First-principles data

Rh₃Sn in No. 139; PBEsol; volume 15 A^3/atom
AlPO₄ in No. 4, -2.4% biaxial strain in the (001) plane; r²SCAN; calculated electronic band gap 6.3 eV; vs observed: unstrained AlPO4 (phase not stated): optical gap 8.1 eV
SrPtGe₂ in No. 166; PBEsol; room-temperature resistivity 23 μΩ cm
Mg6LaZr in P4/mmm; LDA; near-Fermi-level density of states (DOS, window half-width ≈ 0.2 eV) 0.585 states/eV per atom
ferroelectric LiTaO₃ in No. 161; r2SCAN+D3(BJ)-ATM; static dielectric constant κ 37; vs observed: static permittivity 42 (single crystal, for X112°-Y SAW cut)
CsLiCdTe₂ in No. 119; PBEsol+D3(BJ); harmonic average of the effective mass of holes over crystal directions 0.327 m_e
Na₃CuAgAuC₆ in No. 8; evGW0@r2SCAN; calculated electronic band gap 2.5 eV
ordered Sn₀.₅Ge₀.₅O₂ in No. 119; HSE06; calculated electronic band gap 3.2 eV
Ga3InP3Sb in Amm2; r²SCAN; ρ 4.739 g/cm3; mean NN distance 2.412 angstrom; cell length a 4.044 angstrom; unit-cell parameter b 8.117 angstrom; lattice parameter c 11.50 angstrom; average distance from the In site to its 4 nearest neighbors 2.570 angstrom
Sc₅N₄ in No. 166; rVV10; volume 13 A^3/atom
CuPbBi in No. 216; r²SCAN; volume 26 A^3/atom
MnCd₃Se₄ in No. 111; PBEsol; largest local spin magnetic moment μ_spin 4.195 μB
IrCu₄Al₅ in No. 83; PBEsol; volume 13 A^3/atom
InGa2P2As in I-4m2; BEEF-vdW; stiffness matrix element C13 45.04 GPa; stiffness matrix element C33 101.5 GPa; stiffness matrix element C44 49.13 GPa; Poisson's ratio (Voigt–Reuss–Hill average) 0.244; HV (empirical estimate) 5.896 GPa; vL (polycrystal) 5.042 km/s
Ir₄Tl₄AlB in No. 12; PBEsol (remark: without LO-TO splitting); highest Γ-point phonon frequency 661 cm⁻¹
NiSn in No. 194, -1.5% uniaxial strain along [0001]; PBEsol; lowest ω_opt(Γ) (< 0 if imaginary) 139.5 cm⁻¹
KZnSb in P4/nmm; LDA; incompressibility 31 GPa
Mg3BN3 in P63/mmc, +0.8% biaxial strain in the (10-10) plane; HSE06; calculated electronic band gap 2.6 eV
LuGaCO in No. 166; HSE06 (remark: without LO-TO splitting); highest Γ-point phonon frequency 674 cm⁻¹
TaW3 in Immm, +1% biaxial strain in the (001) plane; EAM (force field); elastic strain energy 4.816 meV/atom; mean in-plane stress (negative in compression) 4.630 GPa
AlSbSiSe in No. 156; rev-vdW-DF2; stiffness matrix element C33 23.29 GPa; stiffness matrix element C44 7.56 GPa; Poisson's ratio (Voigt–Reuss–Hill average) 0.249
La₃YSc₄Sb₄ in No. 107; PET-MAD-S 1.6 (machine-learned potential); lowest ω_opt(Γ) (< 0 if imaginary) 69.82 cm⁻¹
Al2In2N2PAs in Cm; LDA (remark: doubtful: it includes the strain energy of another functional's geometry); formation energy referenced to the Cm phases of In₄N₂PAs and Al₄N₂PAs 2.090 meV/atom
zinc-blende BeSe in No. 216, -2.4% biaxial strain in the (111) plane; HSE06; lowest ω_opt(Γ) (< 0 if imaginary) 525.5 cm⁻¹